Simulation summary

## CeLiClF$_4$ (C2/m, No. 12)
HSE06 results
theoretical band gap: 2.47 eV